ZnAlAsS (R3m) by DFT (PBEsol) => directionally averaged hole effective mass (harmonic mean) 0.268 m0, G_VRH 36.88 GPa, polycrystalline Young's modulus (Hill) 94.58 GPa, c11 128.7 GPa, c12 46.94 GPa
LuInGa₂N₄ (P3m1) by mBEEF => directionally averaged hole effective mass (harmonic mean) 0.706 m0